Calculated properties

| Crystal | Space group | Case | Method | Remark | Surface formation energy [J/m^2] |
|---|---|---|---|---|---|
| AgPd5Te8 | F-43m | (111) surface | r²SCAN | - | 0.39 |
| CuZr$_{15}$O$_{32}$(001) surface | P1 | - | r²SCAN | may be polar | 1.29 |
| TiV3C2As2 | P3m1 | (10-10) surface | PBEsol | - | 1.97 |
| CoAlSi(001) surface | P2$_{1}$/m | nonmagnetic calculation | r²SCAN | - | 1.59 |
| CaGdMg$_{2}$(100) surface | Fm$\bar{3}$m | - | r2SCAN+rVV10 | - | 0.97 |
| Fe$_{2}$HfAl(110) surface | Fm$\bar{3}$m | - | r²SCAN | - | 1.99 |
| orthorhombic CrVO$_{4}$(111) surface | - | - | r2SCAN+U+rVV10 | - | 1.35 |
| B2 LiPd(210) surface | - | - | r²SCAN | - | 1.20 |
| Mg$_{2}$ZnTe$_{3}$(010) surface | Cc | - | r2SCAN+rVV10 | - | 0.44 |
| Li$_{2}$BaSiSe$_{4}$(110) surface | I$\bar{4}$2m | - | r²SCAN | - | 0.44 |
| Ga16Ge7CS8 | I-4 | (001) surface | r²SCAN | - | 0.90 |
| W3Re | Fm-3m | (111) surface | PBEsol | - | 3.78 |